- BaCaPd8B2 (space group P6/mmm): r²SCAN absorption of a small sphere in water (400 to 700 nm) 17 μm²/μm³, absorption of a small sphere in water (700 to 1350 nm) 6.3 μm²/μm³